Relaxed structures from a DFT study of Sc on Nb's site at the 1/2⟨111⟩ 71° mixed dislocation in Nb (Im-3m)

They can include metastable forms and reference structures, such as a clean host or a free molecule. Learned potentials proposed many of the starting structures, and made any amorphous part.

The defect in the dipole's cell (Nb413Sc), relaxed in PBEsol with the first 222 atoms held:
414
Lattice="30.7444 0 -0.4724 1.2565 27.8429 0.4441 0 0 8.5031" pbc="T T T"
Nb 18.149 3.307 -0.14
Nb 22.319 5.407 -0.131
Nb 30.457 5.461 -0.126
Nb 26.357 7.661 -0.135
Nb 18.396 7.866 -0.108
Nb 22.403 10.064 -0.128
Nb 30.254 10.107 -0.138
Nb 18.601 12.674 -0.056
Nb 14.752 10.514 -0.018
Nb 10.872 8.431 0.123
Nb 10.966 13.136 0.099
Nb 14.827 15.341 0.065
Nb 7.105 10.689 0.186
Nb 3.557 7.941 0.307
Nb 3.998 3.44 0.402
Nb 8.165 5.905 0.442
Nb 8.289 1.437 0.559
Nb 16.674 1.158 0.729
Nb 12.51 3.631 0.707
Nb 25.023 5.361 0.81
Nb 16.885 5.607 0.83
Nb 29.027 7.71 0.813
Nb 21.031 7.76 0.818
Nb 25.02 9.994 0.808
Nb 21.147 12.513 0.847
Nb 17.26 10.335 0.872
Nb 13.279 8.176 0.956
Nb 13.538 13.018 1
Nb 17.373 15.18 0.97
Nb 9.66 15.501 1.049
Nb 13.57 17.788 1.04
Nb 9.613 20.188 1.047
Nb 13.65 22.444 1.043
Nb 9.574 24.763 1.041
Nb 9.675 10.825 1.059
Nb 5.803 12.966 1.114
Nb 13.706 26.983 1.07
Nb 6.088 8.137 1.176
Nb 2.453 5.571 1.292
Nb 2.082 10.26 1.252
Nb 6.842 3.615 1.421
Nb 11.069 1.441 1.576
Nb 15.344 3.463 1.724
Nb 11.181 5.919 1.677
Nb 27.733 5.382 1.756
Nb 19.61 5.498 1.765
Nb 23.688 7.681 1.753
Nb 15.797 7.991 1.822
Nb 27.645 10.01 1.756
Nb 19.812 10.186 1.781
Nb 12.248 10.722 1.935
Nb 16.075 12.85 1.887
Nb 8.502 8.416 1.996
Nb 8.373 13.119 2.012
Nb 12.254 15.465 1.982
Nb 16.162 17.668 1.966
Nb 8.328 17.838 1.99
Nb 12.283 20.17 1.993
Nb 12.312 24.758 1.993
Nb 16.486 26.857 2.045
Nb 8.168 26.983 1.956
Nb 4.601 10.456 2.142
Nb 0.938 7.81 2.226
Nb 5.244 5.707 2.257
Nb 5.489 1.309 2.388
Nb 9.678 3.696 2.482
Nb 13.861 1.32 2.578
Nb 18.149 3.307 2.694
Nb 22.319 5.407 2.704
Nb 30.457 5.461 2.708
Nb 14.103 5.736 2.703
Nb 26.357 7.661 2.7
Nb 18.396 7.866 2.727
Nb 22.403 10.064 2.706
Nb 30.254 10.107 2.697
Nb 14.752 10.515 2.816
Nb 18.601 12.674 2.778
Nb 10.966 13.136 2.933
Nb 14.827 15.341 2.9
Nb 10.952 17.855 2.938
Nb 14.94 20.092 2.929
Nb 10.946 22.489 2.937
Nb 15.053 24.675 2.938
Nb 10.939 27.037 2.932
Nb 10.872 8.432 2.958
Nb 7.105 10.689 3.02
Nb 7.068 15.429 2.952
Nb 3.557 7.941 3.141
Nb 3.998 3.44 3.236
Nb 8.165 5.905 3.276
Nb 8.289 1.437 3.393
Nb 12.509 3.631 3.541
Nb 16.674 1.158 3.563
Nb 25.023 5.361 3.644
Nb 29.027 7.71 3.647
Nb 25.02 9.994 3.643
Nb 16.885 5.607 3.665
Nb 21.031 7.76 3.652
Nb 17.26 10.335 3.706
Nb 21.147 12.513 3.681
Nb 13.28 8.177 3.79
Nb 13.538 13.018 3.834
Nb 17.373 15.18 3.804
Nb 9.676 10.825 3.894
Nb 5.803 12.967 3.948
Nb 9.66 15.501 3.884
Nb 13.57 17.788 3.875
Nb 9.613 20.188 3.881
Nb 13.65 22.444 3.878
Nb 9.574 24.763 3.875
Nb 13.706 26.983 3.904
Nb 6.088 8.137 4.011
Nb 2.453 5.571 4.126
Nb 2.081 10.26 4.086
Nb 6.842 3.615 4.256
Nb 11.069 1.441 4.411
Nb 11.181 5.919 4.512
Nb 15.344 3.463 4.558
Nb 27.733 5.382 4.591
Nb 19.61 5.498 4.599
Nb 23.688 7.681 4.587
Nb 27.644 10.01 4.591
Nb 19.812 10.186 4.616
Nb 15.797 7.991 4.657
Nb 16.075 12.85 4.722
Nb 8.502 8.416 4.83
Nb 12.248 10.722 4.769
Nb 8.373 13.119 4.846
Nb 12.254 15.465 4.816
Nb 16.162 17.668 4.8
Nb 8.328 17.838 4.824
Nb 12.283 20.17 4.828
Nb 12.312 24.758 4.828
Nb 8.168 26.983 4.79
Nb 16.486 26.857 4.879
Nb 4.601 10.456 4.977
Nb 5.244 5.707 5.091
Nb 0.938 7.81 5.06
Nb 5.489 1.309 5.222
Nb 9.678 3.696 5.316
Nb 13.861 1.319 5.412
Nb 18.149 3.307 5.528
Nb 22.319 5.407 5.538
Nb 30.457 5.461 5.543
Nb 14.103 5.736 5.537
Nb 26.357 7.661 5.534
Nb 22.403 10.064 5.54
Nb 30.254 10.107 5.531
Nb 18.396 7.866 5.561
Nb 18.601 12.674 5.613
Nb 14.752 10.514 5.65
Nb 14.827 15.341 5.734
Nb 10.872 8.432 5.792
Nb 10.966 13.136 5.768
Nb 7.069 15.429 5.786
Nb 10.952 17.856 5.772
Nb 14.94 20.092 5.763
Nb 10.947 22.489 5.772
Nb 15.053 24.675 5.772
Nb 10.939 27.037 5.767
Nb 7.105 10.689 5.855
Nb 3.557 7.941 5.976
Nb 3.998 3.44 6.071
Nb 8.165 5.905 6.11
Nb 8.289 1.437 6.228
Nb 16.674 1.158 6.397
Nb 12.51 3.63 6.376
Nb 25.023 5.361 6.478
Nb 16.885 5.607 6.499
Nb 29.027 7.71 6.481
Nb 21.031 7.76 6.487
Nb 25.02 9.994 6.477
Nb 17.26 10.335 6.54
Nb 21.147 12.513 6.516
Nb 13.28 8.177 6.625
Nb 17.373 15.18 6.638
Nb 9.676 10.825 6.728
Nb 13.538 13.018 6.668
Nb 9.66 15.502 6.718
Nb 13.57 17.788 6.709
Nb 9.613 20.188 6.715
Nb 13.65 22.444 6.712
Nb 9.574 24.763 6.71
Nb 13.706 26.983 6.739
Nb 6.088 8.137 6.845
Nb 5.803 12.967 6.783
Nb 2.082 10.26 6.921
Nb 2.453 5.571 6.96
Nb 6.842 3.615 7.09
Nb 11.069 1.441 7.245
Nb 11.181 5.919 7.346
Nb 15.344 3.463 7.393
Nb 27.733 5.382 7.425
Nb 19.61 5.498 7.433
Nb 23.687 7.681 7.422
Nb 27.644 10.01 7.425
Nb 19.812 10.186 7.45
Nb 15.797 7.991 7.491
Nb 12.248 10.722 7.603
Nb 16.075 12.85 7.556
Nb 16.162 17.668 7.634
Nb 8.168 26.983 7.624
Nb 8.502 8.416 7.665
Nb 8.373 13.119 7.68
Nb 12.254 15.465 7.651
Nb 8.328 17.838 7.658
Nb 12.283 20.17 7.662
Nb 12.312 24.758 7.662
Nb 16.486 26.857 7.713
Nb 4.601 10.456 7.811
Nb 5.244 5.707 7.926
Nb 0.938 7.81 7.894
Nb 5.489 1.31 8.056
Nb 13.861 1.32 8.246
Nb 9.678 3.696 8.15
Nb 14.103 5.736 8.371
Nb 7.068 15.429 8.62
Nb 10.952 17.855 8.606
Nb 14.94 20.092 8.598
Nb 10.947 22.489 8.606
Nb 15.053 24.675 8.607
Nb 10.939 27.037 8.601
Nb 22.259 0.88 -0.173
Nb 30.177 14.859 -0.194
Nb 30.593 0.989 -0.063
Nb 26.397 3.09 -0.132
Nb 26.308 12.344 -0.139
Nb 22.436 14.842 -0.082
Nb 18.72 17.518 0.045
Nb 22.717 19.695 -0.02
Nb 19.069 22.241 0.087
Nb 3.267 12.766 0.237
Nb 23.422 24.247 0.187
Nb 19.282 26.702 0.179
Nb 27.677 26.417 0.336
Sc 27.697 21.917 0.431
Nb 28.884 17.112 0.738
Nb 25.032 0.824 0.802
Nb 20.915 3.181 0.807
Nb 29.15 3.159 0.823
Nb 28.904 12.408 0.797
Nb 25 14.715 0.814
Nb 25.149 19.446 0.805
Nb 21.236 17.348 0.941
Nb 5.724 17.739 1.049
Nb 17.574 19.98 1.024
Nb 21.825 22.124 1.04
Nb 5.512 22.388 1.035
Nb 1.214 24.402 0.97
Nb 5.376 26.857 0.969
Nb 1.685 19.896 1.076
Nb 17.807 24.546 1.054
Nb 1.977 15.064 1.158
Nb 22.088 26.546 1.157
Nb 26.222 24.235 1.255
Nb 30.475 26.534 1.349
Nb 2.664 1.146 1.394
Nb 30.743 22.133 1.475
Nb 31.395 17.366 1.612
Nb 19.479 1.002 1.697
Nb 27.596 14.708 1.735
Nb 27.802 0.868 1.783
Nb 23.657 3.095 1.75
Nb 23.716 12.387 1.764
Nb 23.735 17.151 1.819
Nb 27.527 19.351 1.759
Nb 19.903 15.007 1.865
Nb 20.176 19.858 1.935
Nb 4.508 15.266 2.041
Nb 4.295 20.037 1.991
Nb 24.683 21.963 2.047
Nb 16.354 22.351 1.985
Nb 8.236 22.466 1.99
Nb 20.596 24.4 2.019
Nb 4.037 24.561 1.952
Nb 0.73 12.567 2.183
Nb 24.884 26.434 2.165
Nb 1.184 3.284 2.258
Nb 29.093 24.221 2.309
Nb 30.178 14.857 2.643
Nb 29.912 19.675 2.586
Nb 22.264 0.873 2.663
Nb 26.397 3.088 2.702
Nb 26.308 12.343 2.696
Nb 26.293 17.007 2.692
Nb 30.59 0.984 2.768
Nb 22.436 14.843 2.752
Nb 22.712 19.694 2.81
Nb 2.558 26.695 2.817
Nb 18.721 17.517 2.88
Nb 6.946 20.139 2.932
Nb 19.07 22.241 2.921
Nb 2.771 22.271 2.92
Nb 6.82 24.687 2.919
Nb 3.161 17.578 2.969
Nb 23.422 24.241 3.022
Nb 19.282 26.701 3.015
Nb 3.267 12.766 3.071
Nb 27.681 26.41 3.168
Nb 27.768 21.888 3.385
Nb 25.032 0.819 3.641
Nb 20.913 3.182 3.641
Nb 28.903 12.409 3.633
Nb 25.001 14.716 3.648
Nb 28.88 17.113 3.566
Nb 25.138 19.456 3.632
Nb 29.15 3.159 3.658
Nb 21.238 17.349 3.777
Nb 1.212 24.397 3.799
Nb 5.375 26.856 3.804
Nb 5.723 17.739 3.884
Nb 1.685 19.895 3.911
Nb 17.575 19.98 3.859
Nb 21.828 22.121 3.873
Nb 5.511 22.388 3.869
Nb 17.808 24.546 3.889
Nb 1.975 15.067 3.993
Nb 22.089 26.542 3.996
Nb 26.267 24.16 4.079
Nb 2.664 1.145 4.228
Nb 30.479 26.533 4.179
Nb 30.719 22.132 4.315
Nb 31.392 17.369 4.445
Nb 19.48 1.002 4.53
Nb 27.8 0.864 4.615
Nb 23.656 3.097 4.582
Nb 23.716 12.388 4.599
Nb 27.596 14.712 4.571
Nb 27.509 19.346 4.591
Nb 19.904 15.007 4.7
Nb 23.736 17.152 4.654
Nb 20.18 19.86 4.771
Nb 4.293 20.039 4.826
Nb 16.354 22.35 4.819
Nb 8.237 22.466 4.824
Nb 4.037 24.559 4.788
Nb 4.508 15.266 4.876
Nb 24.707 21.962 4.875
Nb 20.6 24.398 4.852
Nb 0.73 12.568 5.017
Nb 24.889 26.425 4.992
Nb 1.183 3.283 5.091
Nb 29.118 24.236 5.132
Nb 29.91 19.687 5.406
Nb 22.262 0.875 5.5
Nb 26.396 3.088 5.536
Nb 26.308 12.344 5.53
Nb 30.177 14.86 5.475
Nb 26.294 17.014 5.535
Nb 30.59 0.985 5.604
Nb 22.437 14.844 5.587
Nb 22.719 19.696 5.648
Nb 2.557 26.692 5.649
Nb 18.721 17.518 5.714
Nb 3.158 17.581 5.802
Nb 6.945 20.14 5.767
Nb 19.072 22.242 5.756
Nb 2.771 22.274 5.757
Nb 6.821 24.688 5.753
Nb 19.284 26.701 5.847
Nb 3.267 12.766 5.906
Nb 23.43 24.245 5.857
Nb 27.741 21.927 6.001
Nb 27.675 26.417 6.009
Nb 28.886 17.118 6.409
Nb 25.029 0.825 6.473
Nb 20.914 3.182 6.474
Nb 29.149 3.159 6.491
Nb 28.904 12.409 6.465
Nb 25.001 14.717 6.483
Nb 25.147 19.464 6.48
Nb 21.237 17.348 6.609
Nb 1.219 24.402 6.642
Nb 5.376 26.857 6.637
Nb 5.723 17.739 6.718
Nb 1.681 19.899 6.747
Nb 17.576 19.98 6.692
Nb 21.827 22.122 6.709
Nb 5.511 22.388 6.705
Nb 17.809 24.545 6.723
Nb 1.976 15.067 6.827
Nb 22.089 26.548 6.826
Nb 26.273 24.166 6.905
Nb 30.484 26.541 7.01
Nb 2.665 1.146 7.062
Nb 30.714 22.13 7.143
Nb 31.394 17.368 7.279
Nb 19.478 1.003 7.364
Nb 23.657 3.098 7.418
Nb 23.716 12.388 7.433
Nb 27.596 14.711 7.404
Nb 27.519 19.367 7.408
Nb 27.8 0.868 7.453
Nb 19.903 15.006 7.534
Nb 23.733 17.151 7.487
Nb 20.18 19.859 7.604
Nb 4.041 24.562 7.622
Nb 4.508 15.267 7.71
Nb 4.295 20.038 7.66
Nb 24.645 21.966 7.704
Nb 16.355 22.35 7.653
Nb 8.236 22.467 7.658
Nb 20.6 24.402 7.688
Nb 24.893 26.429 7.819
Nb 1.183 3.283 7.925
Nb 0.73 12.567 7.852
Nb 29.132 24.28 7.955
Nb 29.925 19.657 8.255
Nb 26.298 17.015 8.363
Nb 2.558 26.694 8.485
Nb 3.161 17.58 8.637
Nb 6.946 20.14 8.601
Nb 2.767 22.274 8.59
Nb 6.821 24.688 8.588

The defect in the dipole's cell (Nb413Sc), relaxed in PBEsol with the first 219 atoms held:
414
Lattice="30.7444 0 -0.4724 1.2565 27.8429 0.4441 0 0 8.5031" pbc="T T T"
Nb 30.589 0.987 -0.059
Nb 30.457 5.461 -0.126
Nb 26.357 7.661 -0.135
Nb 18.396 7.866 -0.108
Nb 22.403 10.064 -0.128
Nb 30.254 10.107 -0.138
Nb 14.752 10.514 -0.018
Nb 10.872 8.431 0.123
Nb 10.966 13.136 0.099
Nb 7.105 10.689 0.186
Nb 3.264 12.769 0.234
Nb 3.557 7.941 0.307
Nb 3.998 3.44 0.402
Nb 8.165 5.905 0.442
Nb 8.289 1.437 0.559
Nb 12.51 3.631 0.707
Nb 29.146 3.159 0.826
Nb 25.023 5.361 0.81
Nb 16.885 5.607 0.83
Nb 29.027 7.71 0.813
Nb 21.031 7.76 0.818
Nb 25.02 9.994 0.808
Nb 28.905 12.417 0.795
Nb 17.26 10.335 0.872
Nb 13.279 8.176 0.956
Nb 13.538 13.018 1
Nb 9.66 15.501 1.049
Nb 9.613 20.188 1.047
Nb 5.512 22.385 1.038
Nb 9.574 24.763 1.041
Nb 5.377 26.858 0.972
Nb 9.675 10.825 1.059
Nb 5.803 12.966 1.114
Nb 5.719 17.738 1.05
Nb 6.088 8.137 1.176
Nb 1.967 15.075 1.151
Nb 2.453 5.571 1.292
Nb 2.082 10.26 1.252
Nb 2.664 1.147 1.396
Nb 6.842 3.615 1.421
Nb 11.069 1.441 1.576
Nb 11.181 5.919 1.677
Nb 27.733 5.382 1.756
Nb 23.688 7.681 1.753
Nb 15.797 7.991 1.822
Nb 27.645 10.01 1.756
Nb 19.812 10.186 1.781
Nb 12.248 10.722 1.935
Nb 8.502 8.416 1.996
Nb 8.373 13.119 2.012
Nb 4.503 15.269 2.04
Nb 12.254 15.465 1.982
Nb 8.328 17.838 1.99
Nb 4.289 20.036 1.993
Nb 8.236 22.465 1.99
Nb 4.041 24.561 1.959
Nb 8.168 26.983 1.956
Nb 4.601 10.456 2.142
Nb 0.938 7.81 2.226
Nb 0.727 12.575 2.179
Nb 1.182 3.284 2.259
Nb 5.244 5.707 2.257
Nb 5.489 1.309 2.388
Nb 9.678 3.696 2.482
Nb 30.457 5.461 2.708
Nb 14.103 5.736 2.703
Nb 26.357 7.661 2.7
Nb 18.396 7.866 2.727
Nb 22.403 10.064 2.706
Nb 30.254 10.107 2.697
Nb 30.589 0.987 2.775
Nb 14.752 10.515 2.816
Nb 2.558 26.698 2.823
Nb 10.966 13.136 2.933
Nb 10.952 17.855 2.938
Nb 6.943 20.136 2.934
Nb 2.772 22.274 2.927
Nb 6.821 24.687 2.921
Nb 10.939 27.037 2.932
Nb 10.872 8.432 2.958
Nb 7.105 10.689 3.02
Nb 7.068 15.429 2.952
Nb 3.148 17.584 2.966
Nb 3.557 7.941 3.141
Nb 3.264 12.769 3.068
Nb 3.998 3.44 3.236
Nb 8.165 5.905 3.276
Nb 8.289 1.437 3.393
Nb 12.509 3.631 3.541
Nb 25.023 5.361 3.644
Nb 29.027 7.71 3.647
Nb 25.02 9.994 3.643
Nb 28.905 12.417 3.629
Nb 29.146 3.159 3.66
Nb 16.885 5.607 3.665
Nb 21.031 7.76 3.652
Nb 17.26 10.335 3.706
Nb 13.28 8.177 3.79
Nb 13.538 13.018 3.834
Nb 5.377 26.858 3.806
Nb 9.676 10.825 3.894
Nb 5.803 12.967 3.948
Nb 9.66 15.501 3.884
Nb 5.718 17.738 3.884
Nb 9.613 20.188 3.881
Nb 5.512 22.385 3.873
Nb 9.574 24.763 3.875
Nb 6.088 8.137 4.011
Nb 1.967 15.075 3.985
Nb 2.453 5.571 4.126
Nb 2.081 10.26 4.086
Nb 2.664 1.147 4.23
Nb 6.842 3.615 4.256
Nb 11.069 1.441 4.411
Nb 11.181 5.919 4.512
Nb 27.733 5.382 4.591
Nb 23.688 7.681 4.587
Nb 27.644 10.01 4.591
Nb 19.812 10.186 4.616
Nb 15.797 7.991 4.657
Nb 8.502 8.416 4.83
Nb 12.248 10.722 4.769
Nb 8.373 13.119 4.846
Nb 12.254 15.465 4.816
Nb 8.328 17.838 4.824
Nb 4.289 20.036 4.827
Nb 8.236 22.465 4.825
Nb 4.041 24.561 4.794
Nb 8.168 26.983 4.79
Nb 4.503 15.27 4.874
Nb 4.601 10.456 4.977
Nb 0.727 12.575 5.013
Nb 1.182 3.284 5.094
Nb 5.244 5.707 5.091
Nb 0.938 7.81 5.06
Nb 5.489 1.309 5.222
Nb 9.678 3.696 5.316
Nb 30.457 5.461 5.543
Nb 14.103 5.736 5.537
Nb 26.357 7.661 5.534
Nb 22.403 10.064 5.54
Nb 30.254 10.107 5.531
Nb 30.589 0.987 5.609
Nb 18.396 7.866 5.561
Nb 14.752 10.514 5.65
Nb 2.558 26.697 5.657
Nb 10.872 8.432 5.792
Nb 10.966 13.136 5.768
Nb 7.069 15.429 5.786
Nb 3.148 17.584 5.801
Nb 10.952 17.856 5.772
Nb 6.943 20.136 5.768
Nb 2.772 22.274 5.761
Nb 6.821 24.687 5.755
Nb 10.939 27.037 5.767
Nb 7.105 10.689 5.855
Nb 3.264 12.769 5.902
Nb 3.557 7.941 5.976
Nb 3.998 3.44 6.071
Nb 8.165 5.905 6.11
Nb 8.289 1.437 6.228
Nb 12.51 3.63 6.376
Nb 29.146 3.159 6.495
Nb 25.023 5.361 6.478
Nb 16.885 5.607 6.499
Nb 29.027 7.71 6.481
Nb 21.031 7.76 6.487
Nb 25.02 9.994 6.477
Nb 17.26 10.335 6.54
Nb 28.905 12.417 6.463
Nb 13.28 8.177 6.625
Nb 5.377 26.858 6.64
Nb 9.676 10.825 6.728
Nb 13.538 13.018 6.668
Nb 9.66 15.502 6.718
Nb 5.719 17.738 6.718
Nb 9.613 20.188 6.715
Nb 5.512 22.385 6.707
Nb 9.574 24.763 6.71
Nb 6.088 8.137 6.845
Nb 5.803 12.967 6.783
Nb 1.967 15.075 6.819
Nb 2.082 10.26 6.921
Nb 2.453 5.571 6.96
Nb 2.664 1.147 7.064
Nb 6.842 3.615 7.09
Nb 11.069 1.441 7.245
Nb 11.181 5.919 7.346
Nb 27.733 5.382 7.425
Nb 23.687 7.681 7.422
Nb 27.644 10.01 7.425
Nb 19.812 10.186 7.45
Nb 15.797 7.991 7.491
Nb 12.248 10.722 7.603
Nb 4.041 24.561 7.628
Nb 8.168 26.983 7.624
Nb 8.502 8.416 7.665
Nb 8.373 13.119 7.68
Nb 4.503 15.27 7.708
Nb 12.254 15.465 7.651
Nb 8.328 17.838 7.658
Nb 4.289 20.036 7.662
Nb 8.236 22.465 7.659
Nb 4.601 10.456 7.811
Nb 0.727 12.575 7.847
Nb 1.182 3.284 7.928
Nb 5.244 5.707 7.926
Nb 0.938 7.81 7.894
Nb 5.489 1.31 8.056
Nb 9.678 3.696 8.15
Nb 14.103 5.736 8.371
Nb 2.558 26.698 8.491
Nb 7.068 15.429 8.62
Nb 3.148 17.584 8.635
Nb 10.952 17.855 8.606
Nb 6.943 20.136 8.602
Nb 2.772 22.274 8.595
Nb 6.821 24.687 8.589
Nb 10.939 27.037 8.601
Nb 30.171 14.882 -0.208
Nb 22.256 0.877 -0.14
Nb 26.392 3.088 -0.127
Nb 18.146 3.307 -0.136
Nb 22.319 5.408 -0.13
Nb 26.319 12.347 -0.139
Nb 18.597 12.667 -0.063
Nb 22.435 14.811 -0.095
Nb 18.689 17.497 0.03
Nb 14.819 15.338 0.063
Nb 19.08 22.249 0.094
Nb 23.545 24.281 0.208
Nb 19.301 26.688 0.2
Nb 27.689 26.425 0.37
Nb 27.867 21.959 0.485
Nb 16.673 1.157 0.734
Nb 28.856 17.173 0.717
Nb 25.028 0.825 0.833
Nb 20.911 3.182 0.815
Nb 21.148 12.502 0.841
Nb 25.018 14.709 0.811
Nb 25.02 19.437 0.786
Nb 21.195 17.285 0.913
Nb 17.358 15.169 0.959
Nb 13.563 17.791 1.041
Nb 17.57 19.984 1.019
Nb 13.653 22.449 1.046
Nb 1.236 24.408 0.985
Nb 1.668 19.899 1.074
Sc 22.005 22.075 1.072
Nb 17.833 24.542 1.066
Nb 13.708 26.983 1.074
Nb 22.109 26.529 1.192
Nb 26.332 24.174 1.289
Nb 30.487 26.544 1.365
Nb 30.745 22.138 1.493
Nb 31.364 17.394 1.599
Nb 19.481 1.002 1.712
Nb 15.344 3.462 1.728
Nb 27.606 14.736 1.731
Nb 27.418 19.463 1.734
Nb 27.799 0.871 1.8
Nb 23.655 3.098 1.76
Nb 19.609 5.498 1.767
Nb 23.726 12.381 1.762
Nb 19.889 14.984 1.846
Nb 23.715 17.102 1.798
Nb 16.071 12.847 1.883
Nb 20.135 19.804 1.915
Nb 16.146 17.666 1.961
Nb 12.281 20.174 1.993
Nb 16.371 22.358 1.985
Nb 12.312 24.76 1.993
Nb 20.622 24.431 2.073
Nb 16.491 26.852 2.053
Nb 25.003 21.951 2.158
Nb 24.899 26.425 2.196
Nb 29.151 24.25 2.338
Nb 13.862 1.318 2.582
Nb 30.17 14.884 2.626
Nb 29.862 19.718 2.554
Nb 22.259 0.879 2.693
Nb 26.394 3.092 2.71
Nb 18.147 3.304 2.7
Nb 22.319 5.409 2.705
Nb 26.318 12.348 2.696
Nb 22.438 14.812 2.739
Nb 26.297 17.038 2.673
Nb 18.597 12.667 2.771
Nb 22.647 19.618 2.771
Nb 14.82 15.34 2.898
Nb 18.687 17.495 2.868
Nb 14.935 20.098 2.93
Nb 19.108 22.242 2.927
Nb 10.946 22.491 2.937
Nb 15.056 24.676 2.943
Nb 19.292 26.7 3.04
Nb 23.476 24.229 3.065
Nb 27.688 26.43 3.205
Nb 27.868 21.966 3.324
Nb 16.675 1.151 3.57
Nb 20.913 3.18 3.65
Nb 25.016 14.716 3.644
Nb 28.857 17.176 3.551
Nb 25.053 19.405 3.624
Nb 25.027 0.823 3.662
Nb 21.147 12.504 3.677
Nb 21.195 17.302 3.743
Nb 17.36 15.171 3.793
Nb 17.569 19.988 3.85
Nb 1.233 24.408 3.821
Nb 13.564 17.791 3.876
Nb 1.663 19.9 3.907
Nb 13.654 22.449 3.879
Nb 17.83 24.542 3.899
Nb 13.708 26.983 3.909
Nb 21.893 22.113 3.968
Nb 22.112 26.534 4.022
Nb 26.317 24.174 4.122
Nb 30.486 26.545 4.201
Nb 30.739 22.139 4.328
Nb 31.364 17.393 4.433
Nb 27.797 0.872 4.635
Nb 19.48 0.994 4.552
Nb 23.656 3.097 4.597
Nb 15.343 3.462 4.562
Nb 19.61 5.498 4.601
Nb 23.725 12.383 4.596
Nb 27.605 14.735 4.564
Nb 23.721 17.105 4.63
Nb 27.436 19.46 4.571
Nb 16.07 12.846 4.717
Nb 19.89 14.987 4.683
Nb 16.149 17.666 4.798
Nb 20.15 19.839 4.751
Nb 12.281 20.174 4.828
Nb 16.362 22.358 4.82
Nb 12.312 24.759 4.828
Nb 20.636 24.388 4.893
Nb 16.49 26.849 4.892
Nb 24.85 21.935 4.951
Nb 24.903 26.421 5.021
Nb 29.147 24.245 5.174
Nb 13.864 1.316 5.416
Nb 29.867 19.716 5.392
Nb 22.258 0.874 5.522
Nb 26.395 3.092 5.543
Nb 18.147 3.305 5.532
Nb 22.318 5.408 5.54
Nb 26.318 12.348 5.53
Nb 30.171 14.883 5.46
Nb 26.302 17.035 5.511
Nb 18.597 12.668 5.605
Nb 22.437 14.813 5.569
Nb 22.653 19.604 5.583
Nb 14.819 15.339 5.731
Nb 18.688 17.498 5.699
Nb 14.937 20.098 5.763
Nb 19.099 22.24 5.762
Nb 10.945 22.491 5.771
Nb 15.059 24.674 5.777
Nb 23.487 24.223 5.895
Nb 19.296 26.689 5.872
Nb 27.689 26.42 6.031
Nb 27.846 21.951 6.163
Nb 16.677 1.151 6.406
Nb 28.859 17.171 6.386
Nb 25.025 0.816 6.499
Nb 20.912 3.178 6.484
Nb 21.148 12.502 6.509
Nb 25.015 14.712 6.48
Nb 25.067 19.416 6.455
Nb 17.359 15.171 6.628
Nb 21.198 17.293 6.583
Nb 13.564 17.791 6.709
Nb 1.667 19.9 6.742
Nb 17.567 19.983 6.69
Nb 21.924 22.076 6.656
Nb 13.653 22.449 6.715
Nb 1.234 24.408 6.654
Nb 17.838 24.534 6.743
Nb 13.708 26.981 6.741
Nb 22.106 26.527 6.862
Nb 26.323 24.169 6.953
Nb 30.485 26.543 7.033
Nb 30.741 22.137 7.163
Nb 31.364 17.392 7.268
Nb 19.479 0.996 7.385
Nb 23.654 3.095 7.428
Nb 15.343 3.462 7.396
Nb 19.609 5.498 7.434
Nb 23.725 12.381 7.431
Nb 27.606 14.735 7.399
Nb 27.437 19.446 7.419
Nb 27.799 0.87 7.468
Nb 19.888 14.978 7.513
Nb 23.73 17.089 7.467
Nb 16.07 12.846 7.551
Nb 16.146 17.665 7.631
Nb 20.152 19.834 7.575
Nb 12.281 20.175 7.663
Nb 16.361 22.356 7.652
Nb 20.668 24.366 7.72
Nb 12.313 24.759 7.663
Nb 16.491 26.852 7.722
Nb 24.882 21.941 7.775
Nb 24.909 26.427 7.852
Nb 29.153 24.242 8.005
Nb 29.869 19.714 8.228
Nb 13.863 1.317 8.25
Nb 26.299 17.032 8.347
Nb 22.624 19.541 8.386
Nb 14.936 20.097 8.6
Nb 10.945 22.491 8.605
Nb 15.06 24.675 8.613
